Q: What does r2SCAN ΔSCF on r2SCAN+rVV10 geometries give for aminated monoclinic HfO2(001), with 3.8 bridging NH2 and 3.8 bridging OH per nm² (remark: its lab check passed, but had no case like this; the surface is metastable, as it has a lower form; its calibration, in a metal, may not carry over)?
A: The BE(Hf 4f7/2) relative to E_vac for interior atoms ~5 Å beneath the surface (single-line experimental calibration) is 20.80 eV.